DFT results

According to PBEsol, Cu2HgSnSeTe3 in Cm has a Θ<sub>D</sub> (elastic) of 187.8 K.
At the PET-MAD-S 1.6+D3(BJ) (machine-learned potential) level, Sr2MgP2 in Cmc21 shows a Θ<sub>D</sub> (elastic) of 345.9 K.
At the PBEsol level, CrAu<sub>3</sub> in Pm-3m shows a Θ<sub>D</sub> (elastic) of 172.8 K.
At the PBEsol level, PoGa2S4 in I4/m shows a Θ<sub>D</sub> (elastic) of 233.9 K.
According to PBEsol, Sr<sub>2</sub>CaSnTe<sub>4</sub> in P2/m has a Θ<sub>D</sub> (elastic) of 213.8 K.
At the LDA level, YTlGeBr<sub>6</sub> in P312 shows a Θ<sub>D</sub> (elastic) of 120.3 K.
According to PBEsol, Bi<sub>2</sub>Se<sub>3</sub> in P2<sub>1</sub>/m has a Θ<sub>D</sub> (elastic) of 136.2 K. As measured, Bi2Se3 (R-3m) has a Debye temperature of 182 K (0 K).
According to PBEsol, Pt5Sn in C2/m has a Θ<sub>D</sub> (elastic) of 214.7 K.
According to PET-OMat-S (machine-learned potential), Sr2MnZnO2Te2 in Cm has a Θ<sub>D</sub> (elastic) of 241.1 K.
According to PBEsol, K<sub>3</sub>F<sub>2</sub>Br in Immm has a Θ<sub>D</sub> (elastic) of 231.8 K.
At the PBEsol level, Ta<sub>2</sub>Mn in I4/mmm shows a Θ<sub>D</sub> (elastic) of 348.5 K.
According to PBEsol, RbScC<sub>2</sub>S<sub>4</sub>O<sub>2</sub> in P-1 has a Θ<sub>D</sub> (elastic) of 259.3 K.
At the PBEsol level, Cd2Zn3S3Se2 in R3m shows a Θ<sub>D</sub> (elastic) of 257.0 K.
According to PBEsol, NbMo<sub>2</sub>Ru in Ama2 has a Θ<sub>D</sub> (elastic) of 435.8 K.
According to PBEsol, CaPdCu<sub>2</sub> in R3m has a Θ<sub>D</sub> (elastic) of 272.3 K.
According to PBEsol, Mg<sub>2</sub>HgZn<sub>3</sub>Te<sub>6</sub> in P3m1 has a Θ<sub>D</sub> (elastic) of 184.5 K.
At the PBEsol level, MgZnIn in F-43m shows a Θ<sub>D</sub> (elastic) of 273.4 K.
According to PET-OMat-S (machine-learned potential), Hg3MgSSe3 in Pm has a Θ<sub>D</sub> (elastic) of 165.2 K.
According to LDA, ScAgGa in P-6m2 has a Θ<sub>D</sub> (elastic) of 353.1 K.
At the PBEsol level, AsNO in I212121 shows a Θ<sub>D</sub> (elastic) of 342.1 K.
According to PBEsol, Cs4ZnSb2 in R-3m has a Θ<sub>D</sub> (elastic) of 98.37 K.
According to r2SCAN, NbFeCoSi in F-43m has a Θ<sub>D</sub> (elastic) of 496.2 K.
At the PBEsol level, Hf<sub>2</sub>Rh<sub>2</sub>AsP in P-4m2 shows a Θ<sub>D</sub> (elastic) of 307.4 K.
According to PET-MAD-S 1.6 (machine-learned potential), Ba<sub>2</sub>SrIn<sub>2</sub>P<sub>4</sub> in C2/m has a Θ<sub>D</sub> (elastic) of 250.9 K.
According to HSE06, ZrRh2Ni in P4/mmm has a Θ<sub>D</sub> (elastic) of 439.1 K.
At the GFN1-xTB (tight binding) level, Al<sub>3</sub>PAs<sub>2</sub> in Imm2 shows a Θ<sub>D</sub> (elastic) of 367.0 K.
According to PBEsol, CsRbMg<sub>2</sub>P<sub>2</sub> in P4mm has a Θ<sub>D</sub> (elastic) of 253.0 K.
At the PBEsol level, Ti<sub>3</sub>Ge<sub>2</sub>Si<sub>4</sub> in C222 shows a Θ<sub>D</sub> (elastic) of 641.5 K.
According to PBEsol, KN<sub>3</sub> in R-3m has a Θ<sub>D</sub> (elastic) of 200.7 K.
At the PBEsol level, Sn<sub>3</sub>Ge<sub>2</sub>Pb<sub>7</sub> in Cm shows a Θ<sub>D</sub> (elastic) of 135.0 K.
At the r2SCAN level, Al2Te3 in Imm2 shows a Θ<sub>D</sub> (elastic) of 200.7 K.
At the PBEsol level, RbB<sub>3</sub>S<sub>5</sub> in P1 shows a Θ<sub>D</sub> (elastic) of 253.8 K.